dissociation of adsorbed SiH2Cl2 into SiHCl2* and H* on Si-terminated WSi2(112) (tetragonal phase) bearing 4.0 N(CH3)2 per nm², 1.24 nm² cell / RPBE//rev-vdW-DF2 (remark: the barrier may be too high, as the path starts above the reactants' lowest state) / transition-state energy relative to the separately adsorbed products 1.55 eV / apparent activation barrier, referenced to the gas-phase reactant 2.13 eV
H2O2(ads) → OOH(ads) + H(ads) on Ir(111) at a CH2CHCH2 precoverage of 2.9 nm⁻², 1.03 nm² cell / optB88-vdW//rev-vdW-DF2 (remark: the same calculation in rev-vdW-DF2 missed its lab check on clean surfaces' barriers; an adsorbed state may be short-lived) / transition-state energy relative to the separately adsorbed products 0.74 eV
the reaction EtCpH* → (EtCp)* + H* on Si-terminated NiSi2(111) precovered with 13.0 Si per nm², 1.15 nm² cell, EtCpH: 1-ethylcyclopentadiene / RPBE//rev-vdW-DF2 (remark: the surface itself rearranges; the layer rearranges into a higher form than its reference, and a lower one may exist; the barrier may be too high, as the path starts above the reactants' lowest state) / transition-state energy relative to the separately adsorbed products 0.88 eV
elementary step Si2H6(ad) → SiH3SiH2(ad) + H(ad) on acac-modified Mo(110) (ligand density 2.3 nm⁻²), 1.75 nm² cell, acac: acetylacetonate / optB88-vdW//rev-vdW-DF2 (remark: the same calculation in rev-vdW-DF2 missed its lab check on clean surfaces' barriers; an adsorbed state may be short-lived; the layer has a lower arrangement that the search missed; further bonds break past the saddle) / transition-state energy relative to the separately adsorbed products 1.06 eV
the reaction SiHI2* → SiI2* + H* on Ru/Si-terminated CsCl-type RuSi(110) precovered with 14.4 F per nm², 0.97 nm² cell / RPBE//rev-vdW-DF2 (remark: the surface itself rearranges; the layer rearranges into a lower form than its reference; an adsorbed state may be short-lived; the layer has a lower arrangement that the search missed; the search may have missed a lower arrangement of the layer; may include a further rebuilding of the surface; the layer is metastable; only an estimate, as no saddle converged) / transition-state energy relative to the separately adsorbed products 0.76 eV
SiH2I2(ads) → SiHI2(ads) + H(ads) on CoSi2(111) (Si termination, I precoverage 6.3 nm⁻²), 1.12 nm² cell / optB88-vdW//rev-vdW-DF2 (remark: the same calculation in rev-vdW-DF2 missed its lab check on clean surfaces' barriers; the layer rearranges into a lower form than its reference; the layer has a lower arrangement that the search missed) / transition-state energy relative to the separately adsorbed products 0.93 eV
AlH(CH3)2* → AlH(CH3)* + CH3* on CH2CHCH2-precovered (2.9 nm⁻²) Al/Ir-terminated IrAl(110), 1.02 nm² cell / optB88-vdW//rev-vdW-DF2 (remark: the same calculation in rev-vdW-DF2 missed its lab check on clean surfaces' barriers; a bond is so stretched that an adsorbate may be little more than its pieces; the barrier may be far too high, as the path may not begin at the reactant's lowest pose) / transition-state energy relative to the separately adsorbed products 1.22 eV
the reaction Co(CO)2* → Co(CO)* + CO* on Al/Co-terminated CoAl(110) precovered with 6.6 CO per nm², 0.91 nm² cell / rev-vdW-DF2 (remark: this method missed its lab check on clean surfaces' barriers) / transition-state energy relative to the separately adsorbed products 0.66 eV / transition-state destabilization relative to the clean surface, both energies referenced to the gas (positive = less stable) 1.42 eV